DFT results

- spinel MgGa₂O₄: DFT-PBEsol average high-frequency dielectric constant 3.679, zero-frequency electronic refractive index (directional average) 1.918, birefringence Δn (ne − no) 0.000 [measured: refractive index 2 (spinel, single crystal, at 300 nm, ellipsometry)]